Formula  Space group  System  Method  Remark  Result
wurtzite aluminum nitride  P6_3mc, no. 186  silicon substitutional on aluminum paired with a native nitrogen interstitial, charge 0, atom: Al with 5 N at 1.91 to 2.05 Å, 2.0 Å from the defect  r²SCAN ΔSCF  such values missed their lab check, which had only other elements  Al 2p core-electron binding energy shift (ΔCEBE) relative to the pristine lattice 0.16 eV; Al 2p BE shift due to initial-state effects, relative to the perfect lattice 0.23 eV; final-state contribution to the Al 2p core-level shift relative to the perfect crystal -0.07 eV
α-alumina  -  gallium substitutional on aluminum paired with a vacancy on the oxygen sublattice, charge +2, atom: Al with 5 O at 1.78 to 1.93 Å, 2.2 Å from the defect  PBEsol ΔSCF on r²SCAN geometries  such values missed their lab check, which had only other elements  Al 2p core-electron binding energy shift (ΔCEBE) relative to the pristine lattice 1.02 eV
amorphous Al2O3 on an amorphous SiO2 substrate  -  Al atom (bonded to 4 O at 1.70 to 1.85 Å; 2.9 Å from the defect's centre; 3.1 Å into the amorphous Al2O3 from the interface) at an O vacancy with added H (charge +3; 1.9 Å into the amorphous Al2O3 from the interface) in a stack  r²SCAN ΔSCF on HSE06 geometries  atoms' shifts narrowly missed their lab check; one small model of the interface; includes a wider rearrangement of the stack; atoms move off their sites; the passivant doesn't stay bonded at the defect; the frozen core made Al's shifts 12% off in test molecules  E_B − ⟨E_B⟩ for Al 2p (average taken inside the amorphous Al2O3 without the defect) 0.90 eV
Al2O3 on (0001) Al0.25Ga0.75N  -  Al atom (bonded to 5 O at 1.83 to 1.91 Å; 4.2 Å into the amorphous Al2O3 from the interface at the Ga face (0001) of Al0.25Ga0.75N) in a stack  r²SCAN ΔSCF on HSE06 geometries  atoms' shifts narrowly missed their lab check; one small model of the interface; the glass has partly ordered; the frozen core made Al's shifts 12% off in test molecules; includes this model's interface dipole  Al 2p chemical shift from the average binding energy in the bulk-like region of the Al0.25Ga0.75N 1.04 eV